Computed values

When ZrO₂:(Gd,Ta) in the polar Pca2₁ phase, on 12.5% and 12.5% of cation sites respectively (zero external stress, one special quasi-random Zr₂₄Gd₄Ta₄O₆₄ cell, domain-wall-free switching with interchange of the spacer and polar layers) is calculated with HSE06 on r2SCAN+rVV10 geometries (remark: not checked against measurements), the barrier height for polarization switching is 22.1 meV per formula unit.

We ran DFT (r2SCAN) on O interstitial in amorphous In-Ga-O (In:Ga = 3:1) (charge -2, as an oxide ion, with O bonded to In at 2.12 Å, In at 2.12 Å, In at 2.21 Å, In at 2.29 Å) (remark: a learned potential made the glass) and found that its ω_max of the defect (harmonic, host fixed) is 531 cm-1 and its net Bader charge of that oxygen atom is -1.28 e.